gas-phase dissociative ionization e⁻ + Hf(OMe)4(AsH3) → Hf(OMe)3(AsH3) + OCH3⁺ (rearranged) + 2 e⁻ by B2GP-PLYP-D3(BJ)//ωB97X-D3(BJ) (remark: not checked against measurements) → thermodynamic threshold energy at 0 K 12.31 eV
reaction HF + GeH(OH)(GeH<sub>3</sub>)<sub>2</sub> → H<sub>2</sub> + GeF(OH)(GeH<sub>3</sub>)<sub>2</sub> in aqueous solution, 1 molar in pure water, molecules treated as undissociated, explicit solvent omitted by LC-ωPBE-D3(BJ)/SMD//B3LYP-D4 (remark: checked against only a few measurements; the continuum hydrates HF too weakly) → Gibbs free energy of reaction at 25 °C -46.2 kJ/mol
full-Heusler Ni<sub>2</sub>HfSn, r2SCAN-relaxed structure by r²SCAN + SOC + Boltzmann transport with a constant mean free path (remark: the same calculation in r2SCAN missed its lab check) → ordinary Hall coefficient R<sub>0</sub> in the weak-field limit at 295 K (negative for electron-like carriers) 3.19 ×10⁻¹⁰ m³/C
surface reaction N(CH<sub>3</sub>)<sub>2</sub>_ads → CH<sub>3</sub>NCH<sub>2</sub>_ads + H_ads on single-crystal W(110) by r²SCAN+rVV10//rev-vdW-DF2 (remark: not checked against measurements) → energy of reaction with all species adsorbed separately -1.16 eV